Calculated properties

compound  symmetry  case  theory  remark  result
ZrPtSe2Te2  P3m1  uniaxial strain ∥ [11-20]: +1.5%  DFT (r2SCAN)  -  mean density of states in a window of roughly ±0.2 eV centred on E_F 0.163 states/eV per atom
In2SbS  P4/mmm  -  PET-OMAD-S (machine-learned potential)  without LO-TO splitting  top zone-centre optical mode 184 cm⁻¹
TiTaC2  R3m  -  SevenNet-0 (machine-learned potential)  without LO-TO splitting  top zone-centre optical mode 661 cm⁻¹
Ge3Si  P-6m2  -  hybrid DFT (HSE06)  -  computed direct band gap 0.973 eV
ZnAlAsS  R3m  biaxial ε_∥ = +2%, (10-10) plane  DFT (r2SCAN)  without LO-TO splitting  top zone-centre optical mode 391 cm⁻¹
SrAu2MgGe  Imm2  -  DFT (PBEsol)  -  isotropic aggregate V_P 3.366 km/s; polycrystalline transverse sound velocity 1.604 km/s; Debye characteristic temperature from elastic data 192.7 K
Sr2ZrPbO6  P21/c  -  SevenNet-0 (machine-learned potential)  -  polycrystalline transverse sound velocity 3.100 km/s; Debye characteristic temperature from elastic data 419.3 K
Mg2CdZnSe3S  Amm2  -  AM05  -  effective mass of electrons 0.16 m_e
ZrIrZnIn  F-43m  uniaxial strain ∥ [110]: +2%  DFT (r2SCAN)  -  mean atomic volume 17.4 Å3/atom
InGa3TeSe2S  Cm  -  DFT (LDA)  doubtful: it includes the strain energy of another functional's geometry  excess enthalpy over a mechanical mixture of Cm In4TeSe2S and Cm Ga4TeSe2S 5.451 meV/atom
CaCu5-type SrPt5  -  -  CHGNet 0.3.0 (machine-learned potential)  without LO-TO splitting  top zone-centre optical mode 170 cm⁻¹
BaHfBi2  R-3m  -  DFT (PBEsol)  without LO-TO splitting  top zone-centre optical mode 124 cm⁻¹
Cu2CdSnS2Te2  Fmm2  pressure: 2 GPa  DFT (PBEsol)  without LO-TO splitting  top zone-centre optical mode 301 cm⁻¹
Na2InGaSe4  I-4  -  PET-MAD-S 1.6 (machine-learned potential)  -  bulk modulus B 28 GPa
SnH  P-3m1  -  hybrid DFT (HSE06)  -  computed direct band gap 0.744 eV
Al6P5As  C222  -  GFN1-xTB (tight binding)  -  softest optical mode frequency at q = 0 (negative if unstable) 94.05 cm⁻¹
Ba3Hf2ZrO9  P-3m1  -  DFT (PBEsol)  -  computed direct band gap 3.543 eV
lanthanum copper oxytelluride  P4/nmm  -  SevenNet-0 (machine-learned potential)  -  softest optical mode frequency at q = 0 (negative if unstable) -47.93 cm⁻¹
ZnAl3  C2/m  -  BEEF-vdW  without LO-TO splitting  top zone-centre optical mode 307 cm⁻¹
SnGe3O8  R-3  -  DFT (LDA)  -  maximum zone-centre vibrational frequency of the computational cell 734.8 cm⁻¹
Cd2HgZnTe2SeS  Pmm2  -  SevenNet-l3i5 (machine-learned potential)  -  polycrystalline transverse sound velocity 1.552 km/s; Debye characteristic temperature from elastic data 166.4 K
Y2RhAuAl4  Amm2  -  HISS+SOC  -  mean density of states in a window of roughly ±0.2 eV centred on E_F 0.310 states/eV per atom
silver(II) trifluoromethanesulfonate  P-1  -  rVV10  -  mean density of states in a window of roughly ±0.4 eV centred on E_F 0.157 states/eV per atom
La4S2TeSeH4  C2/m  biaxial ε_∥ = +1.6%, (001) plane  DFT (r2SCAN)  -  mean atomic volume 20.2 Å3/atom
Rb4HClBr2  P2/m  -  DFT (LDA)  doubtful  hole effective mass (harmonic mean over directions) 4.000 m_e
Pt3Rh  Pm-3m  pressure: 2 GPa  DFT (r2SCAN)  -  unit-cell edge length a 3.896 Å; density ρ 19.32 g/cc; avg. NN distance r_NN 2.755 Å; minimum distance from Pt to its nearest neighbors 2.755 Å; longest Pt bond length in the first coordination shell 2.755 Å; relative volume change -0.716 %
V2HfWS8  Pmm2  lattice parameters set to V2TiWS8 values  DFT (r2SCAN)  -  mean density of states in a window of roughly ±0.4 eV centred on E_F 0.330 states/eV per atom; spin polarisation in the vicinity of the Fermi level 25.72 %; max. atomic spin moment m_s 0.919 Bohr magnetons
Al2Ga3N4P  Imm2  -  hybrid DFT (HSE06)  doubtful  effective mass of electrons 0.25 m_e
Ga2SeSTe  Cc  -  DFT (r2SCAN)  -  softest optical mode frequency at q = 0 (negative if unstable) 49.26 cm⁻¹
Mg3ZnO4  Cmmm  biaxial ε_∥ = +2%, (001) plane  PET-MAD-S 1.6 (machine-learned potential)  -  average κ_L at 300 K 12.07 W/(m K); average lattice thermal conductivity of the isotopically pure crystal at 300 K 12.41 W/(m K)
TiFeNiSi2  I-4m2  -  MACE-MPA-0 (machine-learned potential)  -  bulk modulus B 180 GPa
molybdenum(VI) sulfide  Imma  biaxial ε_∥ = -1%, (001) plane  DFT (PBEsol)  without LO-TO splitting  top zone-centre optical mode 468 cm⁻¹